Calculated properties

Compound	Space group	Case	Theory	Remark	Result
TaWC₂	No. 187	-	r²SCAN	-	lattice constant a 2.972 Å; lattice constant c 11.43 Å; density 14.78 g/cm³; mean distance to the nearest neighbour 2.210 Å; shortest distance between two atoms 2.186 Å
Mg₃Y₃PdCu₂	No. 189	(101̄0)-oriented surface, 6.4 Å film	r²SCAN	-	density of states within about 0.2 eV of the Fermi level 0.776 states/eV per atom
FeNiGe	P-62m	-	r²SCAN	-	net moment 0.85 μB per atom
In₂AlGa₅P₆Sb₂	No. 6	-	r²SCAN	-	energy of formation -0.35 eV per atom
LaPd₄Al	No. 65	point defect Sc_La, 1 in 6	GGA-PBEsol	-	substitution energy 0.94 eV
Y6In2C	Fm-3m	Si substituting for C, 1 in 4	HSE	-	substitution energy 1.62 eV
Y₈GaAl₂	No. 2	neutral point defect Alᵢ, 33-atom cell	r2SCAN+D3(BJ)-ATM	-	density of states within about 0.4 eV of the Fermi level 0.897 states/eV per atom
Ga₂Te₅ (digallium pentatelluride)	No. 12	neutral point defect V_Te (4-fold site), 35-atom cell, Te-rich	rVV10	-	defect formation energy 1.40 eV
Ga₃Al₅P₂As₆	No. 160	point defect Be_Al (site 4 of 5), 1 in 15	PET-OMAD-S (machine-learned potential)	-	substitution energy 0.86 eV
CaFe₂SiP	-	(100) slab, about 8 Å thick	HSE	doubtful	work function 3.80 eV
BaMnP₂Se₈	No. 147	(112̄0)-oriented surface, 9.1 Å film	GGA-PBEsol	-	net moment 0.25 μB per atom
Cs₂MgPb	No. 63	neutral point defect V_Cs, 32-atom cell, from the pure elements	PET-OMat-S (machine-learned potential)	-	defect formation energy 0.61 eV
MgMnPd₆	No. 107	(100)-oriented surface, 5.8 Å film	r²SCAN	doubtful: it includes the strain energy of another functional's geometry	surface energy 1.63 J/m²
Nb₄InC₂Se	No. 187	(112̄0)-oriented surface, 4.8 Å film	HSEsol	-	work function 3.95 eV
Sr₆Ga₅N	No. 167	point defect In_Ga (3-fold site), 1 in 10	r²SCAN	-	substitution energy -0.07 eV
Cu₂HgSnSeTe₃	No. 8	-	r²SCAN	-	volume 28.8 Å³ per atom
TaWN	No. 129	(100)-oriented surface, 4.6 Å film	HSE	doubtful: it includes the strain energy of another functional's geometry	surface energy 3.65 J/m²
CrSi	P4/nmm	(100) surface, 10.5 Å film	GGA-PBEsol	-	net moment 0.24 μB per atom
hexagonal tungsten mononitride	No. 187	point defect Ru_W, 1 in 18	MS1	doubtful: it includes the strain energy of another functional's geometry	substitution energy -0.17 eV
Cd2Zn2S3Se	Amm2	-	HSE	-	theoretical widest gap near the Fermi level 2.063 eV; theoretical gap between filled and empty levels 2.063 eV
TiIrAl2	I-4m2	(100) surface, 11.7 Å film	r2SCAN+SOC	-	work function 4.38 eV
PtTa₂Te₆	No. 12	-	r2SCAN+rVV10	-	volume 27.5 Å³ per atom
monoclinic barium bismuth oxide	No. 12	point defect K_Ba, 1 in 6	r²SCAN	-	lattice constant a 10.60 Å; lattice constant b 6.122 Å; lattice constant c 6.152 Å; mean distance from the doped site to its 5 nearest neighbours 2.944 Å; change in volume per atom -1.766 %
Ti₁₀ZnSb₅	No. 5	-	DFT-LDA	doubtful: the average over energy may be far from the value at the Fermi level itself, and can even change the other way	density of states within about 0.4 eV of the Fermi level 0.976 states/eV per atom